First-principles data

compound; space group; functional; remark; mixing energy relative to Rb2GeAs2 and K2GeAs2 in the Ibam structure [meV per atom]
ordered K0.5Rb1.5GeAs2; Cm, #8; rSCAN; doubtful: it includes the strain energy of another functional's geometry; 2.357
KRbGeAs2; Ima2, #46; rev-vdW-DF2; doubtful: it includes the strain energy of another functional's geometry; 3.054